Calculations on Pt3Be2 [P-3m1] with r2SCAN yield a formation energy of -0.66 eV per atom.
Calculations on TaMn3 [P3m1] with r2SCAN+rVV10 yield a formation energy of -0.06 eV per atom.
Calculations on ordered BeGe0.5Si0.5As2 [#82] with r2SCAN yield a formation energy of -0.27 eV per atom.
Calculations on PdTeSe [P3m1] with optB86b-vdW yield a formation energy of -0.32 eV per atom.
With r2SCAN, we obtain for 1T-PdSe2 [P-3m1] a formation energy of -0.31 eV per atom.
Calculations on ordered BiGa2Te0.125S3.875 [#1] with r2SCANh yield a formation energy of -0.72 eV per atom.
With r2SCAN, we obtain for Au3SnP7 [P21/m] a formation energy of -0.14 eV per atom.
With r2SCAN, we obtain for LaMg12 [I4/mmm] a formation energy of -0.07 eV per atom.
Calculations on CuZr7O16 [#1] with PBE0 yield a formation energy of -3.08 eV per atom.
Calculations on AcNbO4 [#36] with r2SCAN yield a formation energy of -3.42 eV per atom.
Calculations on YZn3Ga [I4mm] with r2SCAN+rVV10 yield a formation energy of -0.47 eV per atom.
With r2SCAN, we obtain for CeRhIn5 [#123] a formation energy of -0.57 eV per atom.
Calculations on Ni7O8 [#225] with r2SCAN+U yield a formation energy of -1.17 eV per atom.
With optB86b-vdW, we obtain for Bi4SnTe7 [#164] a formation energy of -0.24 eV per atom. Experiment gives Bi4SnTe7 (P-3m1) a formation enthalpy of -0.2209 eV/atom (298 K, EMF).
With r2SCAN, we obtain for Sr8Al11MoO24Se2 [#1] a formation energy of -3.10 eV per atom.
With r2SCAN, we obtain for La6Ir3Ga [#11] a formation energy of -0.70 eV per atom.